Simulation summary

- cubic Tl$_{2}$ReCl$_{6}$ (#225), (111)-oriented surface, thickness t = 22.5 Å: HISS (remark: not the ground state) calculated bandgap energy 3.51 eV
- orthorhombic PdF$_{4}$ (#43), (100)-oriented surface, thickness t = 13.8 Å: HISS (remark: doubtful: the k-points may have missed a band edge, or a crossing of bands) calculated bandgap energy 2.52 eV
- hexagonal TaNi$_{3}$ (#194), (0001)-oriented surface, thickness t = 8.5 Å: r2SCAN+rVV10 calculated bandgap energy 0.00 eV
- hexagonal Mn$_{5}$Ir (#189), (10$\bar{1}$0)-oriented surface, thickness t = 15.1 Å: HSE06 hybrid DFT calculated bandgap energy 0.00 eV